Calculated properties

With r²SCAN+rVV10 with HSE06 band edges, we obtain for gallium-site magnesium in GaTeCl (Pnnm) (remark: further charges may be stable) a no-phonon line energy for electron trapping by the defect in charge state 0 of 2.09 eV, a Franck–Condon shift for electron capture at charge 0 of 1.25 eV, a mean energy of the phonons coupled to electron capture by a center of charge 0 of 15 meV, a lower bound on the Huang–Rhys factor S for electron capture in charge state 0 of 83.6, a classical electron capture barrier ΔE_b (initial charge 0) of 0.14 eV and a luminescence peak if a centre of charge 0 captures an electron radiatively of 0.85 eV.
With r²SCAN with HSE06 band edges, we obtain for Zr on Tb's site in TbHo3S6 (P21/m) (in the growth that favours it most) (remark: further charges may be stable) a formation energy with the Fermi level at midgap of 0.27 eV.
Calculations on a (102)-oriented CdBeTe₂ surface (I4̄2d) (outermost layer Te, subsurface Cd₂Be₂Te₂, from the bulk band edges) with r²SCAN+rVV10 yield an ionization energy of 5.5 eV.
With HSE06, we obtain for interstitial antimony in SbO₂F (Cc) a (5+/3+) CTL above the VBM of 0.93 eV, a (5+/3+) CTL below the CBM of 2.31 eV, a (3+/+) CTL above the VBM of 2.59 eV and a (3+/+) CTL below the CBM of 0.64 eV.
Calculations on a (100)-oriented BaCu(PO₄)F surface (P2₁2₁2₁) (outermost layer O, subsurface O, from the bulk band edges) with r²SCAN yield a conduction band minimum below the vacuum level of 5.1 eV.
With r²SCAN+rVV10 with HSE06 band edges, we obtain for oxygen-site chlorine in SnO (tin(II) oxide) (Pmn2₁) (remark: further charges may be stable) a (+/−) CTL above the VBM of 1.64 eV and a (+/−) CTL below the CBM of 0.44 eV.
With r²SCAN with HSE06 band edges, we obtain for a sulfur antisite on the selenium site in Cu₂In₂SeS₃ (C2) (at the defect's most favorable μ limit) a formation energy in the 0 charge state with the Fermi level at the valence band maximum of -0.01 eV.
Calculations on Ti/V site exchange in Sr₃TiVO₇ (I4mm) (charge: 0) with r²SCAN+U yield an energy required to interchange two atoms on nearby lattice sites of -0.21 eV.
Calculations on AgAuF4 (C2/c) with r²SCAN+rVV10 yield a calculated bandgap in the monolayer limit of 1.59 eV, a calculated monolayer direct band gap of 1.65 eV and a calculated E_g (monolayer, with SOC) of 1.61 eV.
With r²SCAN with HSE06 band edges, we obtain for the germanium vacancy in tetragonal copper cadmium germanium selenide (at the defect's most favorable μ limit) a formation energy in the +2 charge state with the Fermi level at the valence band maximum of 2.54 eV, a formation energy in the -2 charge state with the Fermi level at the valence band maximum of 4.04 eV and a formation energy in the -3 charge state with the Fermi level at the valence band maximum of 5.35 eV.
Calculations on a barium antisite on the lanthanum site in BaLa₂ZnO₅ (I4/mcm) with r²SCAN with HSE06 band edges (remark: further charges may be stable) yield a number of unpaired electrons (q = 0) of 1 and a number of unpaired electrons (q = -1) of 0.00.
With r²SCAN, we obtain for a (001)-oriented CaIr₂Ge₂ surface (I4/mmm) (outermost layer Ca, subsurface Ge) a WF of 2.3 eV.